| Compound | System | Method | Entropy change of the reaction at 298 K and 1 bar [J/(mol K)] | ΔZPE of reaction [kJ mol⁻¹] |
|---|---|---|---|---|
| gas-phase oxidative addition Ir(hfac)(CO) + SiH4 → IrH(SiH3)(hfac)(CO) | hfac: hexafluoroacetylacetonate | ωB97X-D3(BJ) | -141.9 | 9.3 |